Simulation summary

Q: What does r2SCAN meta-GGA give for NbW2Cr (space group F-43m)?
A: The real part of the dielectric function at 633 nm is 3.3 and the imaginary part of the dielectric function at 633 nm is 25.

Q: What does r2SCAN meta-GGA give for CaNi2Ir3 (space group P6/mmm)?
A: The real part of the dielectric function at 633 nm is -8.5 and the imaginary part of the dielectric function at 633 nm is 28.

Task: estimate the r2SCAN meta-GGA result for Pd3In (space group Pm-3m).
Answer: real part of the dielectric function at 633 nm -13 and imaginary part of the dielectric function at 633 nm 28

Task: estimate the r2SCAN meta-GGA result for ordered Ta2.5Nb0.5Pt (space group P-4m2).
Answer: real part of the dielectric function at 633 nm 0.90 and imaginary part of the dielectric function at 633 nm 36

Q: What does r2SCAN meta-GGA give for NbWZn4 (space group F-43m)?
A: The real part of the dielectric function at 633 nm is 5.9 and the imaginary part of the dielectric function at 633 nm is 20.

Task: estimate the r2SCAN meta-GGA result for Sc5CN4 (space group I4/m).
Answer: real part of the dielectric function at 633 nm 2.9 and imaginary part of the dielectric function at 633 nm 6.8

Task: estimate the r2SCAN meta-GGA result for LaAgAl2Si (space group Imm2).
Answer: real part of the dielectric function at 633 nm 2.7 and imaginary part of the dielectric function at 633 nm 18

Task: estimate the r2SCAN meta-GGA result for Mg3Rh2In (space group Cmmm).
Answer: real part of the dielectric function at 633 nm -3.4 and imaginary part of the dielectric function at 633 nm 14

Task: estimate the r2SCAN meta-GGA result for La12Ni6Te (space group Im-3).
Answer: real part of the dielectric function at 633 nm -2.9 and imaginary part of the dielectric function at 633 nm 17

Q: What does r2SCAN meta-GGA give for Sc2GeN (space group R-3m)?
A: The real part of the dielectric function at 633 nm is -2.4 and the imaginary part of the dielectric function at 633 nm is 18.

Task: estimate the r2SCAN meta-GGA result for Sc2ZnAl (space group Fm-3m).
Answer: real part of the dielectric function at 633 nm -1.8 and imaginary part of the dielectric function at 633 nm 26

Task: estimate the r2SCAN meta-GGA result for Co3Al2Si (space group P4/mmm).
Answer: real part of the dielectric function at 633 nm 4.5 and imaginary part of the dielectric function at 633 nm 11

Task: estimate the r2SCAN meta-GGA result for La3Rh2In3 (space group C2/m).
Answer: real part of the dielectric function at 633 nm -1.7 and imaginary part of the dielectric function at 633 nm 20

Q: What does r2SCAN meta-GGA give for Pd4CuIn3 (space group P4/mmm)?
A: The real part of the dielectric function at 633 nm is -9.3 and the imaginary part of the dielectric function at 633 nm is 8.2.

Task: estimate the r2SCAN meta-GGA result for Nb2NiRh (space group P4/mmm).
Answer: real part of the dielectric function at 633 nm -13 and imaginary part of the dielectric function at 633 nm 33

Task: estimate the r2SCAN meta-GGA result for Sc2Ir5P2 (space group P4/mmm).
Answer: real part of the dielectric function at 633 nm 9.9 and imaginary part of the dielectric function at 633 nm 32

Task: estimate the r2SCAN meta-GGA result for Zr3PdPt2InAl2 (space group Amm2).
Answer: real part of the dielectric function at 633 nm 6.9 and imaginary part of the dielectric function at 633 nm 33

Task: estimate the r2SCAN meta-GGA result for Y3Pd7Si4 (space group C2/m).
Answer: real part of the dielectric function at 633 nm -0.71 and imaginary part of the dielectric function at 633 nm 16

Q: What does r2SCAN meta-GGA give for MgZn4Al (space group F-43m)?
A: The real part of the dielectric function at 633 nm is -43 and the imaginary part of the dielectric function at 633 nm is 20.

Q: What does r2SCAN meta-GGA give for MgIr2In4 (space group R-3m)?
A: The real part of the dielectric function at 633 nm is -8.4 and the imaginary part of the dielectric function at 633 nm is 17.

Q: What does r2SCAN meta-GGA give for Y2Sc2Si2N (space group I4/mmm)?
A: The real part of the dielectric function at 633 nm is 5.6 and the imaginary part of the dielectric function at 633 nm is 18.

Task: estimate the r2SCAN meta-GGA result for Ta4RhC2 (space group Cmcm).
Answer: real part of the dielectric function at 633 nm 1.0 and imaginary part of the dielectric function at 633 nm 24

Q: What does r2SCAN meta-GGA give for TaV2Al4 (space group I4/mmm)?
A: The real part of the dielectric function at 633 nm is 11 and the imaginary part of the dielectric function at 633 nm is 22.

Q: What does r2SCAN meta-GGA give for Pd3AuSn6 (space group R-3m)?
A: The real part of the dielectric function at 633 nm is -8.8 and the imaginary part of the dielectric function at 633 nm is 26.